Crystal, Space group, Functional, Remark, Result, experiment
SrSeO3, P21/m, r2SCAN+rVV10, -, total magnetic moment per atom 0.00 Bohr magnetons per atom, -
CuC2N3, Cmcm, r2SCAN+rVV10, -, ρ 2.83 g cm⁻³; energy above the lowest-energy combination of other phases 346 meV/atom; cohesive energy per atom 5.33 eV atom⁻¹, -
ReIrSi3, No. 60, HSE06, -, calculated bandgap energy 1.10 eV, -
K2PdTe, No. 63, HSE06, -, "calculated smallest direct band-gap energy Eg,dir 1.50 eV", -
SmBiV2W2O12, No. 4, r2SCAN+U, 4f levels left out, "calculated smallest direct band-gap energy Eg,dir 1.30 eV", -
wurtzite HgS, No. 186, r2SCAN+rVV10, -, ΔHf -0.20 eV atom⁻¹, HgS (phase not stated): formation enthalpy -58.2 kJ/mol (298 K)
ordered Hf0.5Zr0.5N, No. 194, r2SCAN, -, B0 269 GPa, -
ZrTiC2, R-3m, r2SCAN, -, total magnetic moment per atom 0.00 Bohr magnetons per atom, -